DFT results

Gd2 Ge1 Ni8 Sn1 (Immm) | PET-OMat-S (machine-learned potential) | frequency of the lowest Γ-point optical mode (negative values denote imaginary frequencies) 72.82 cm-1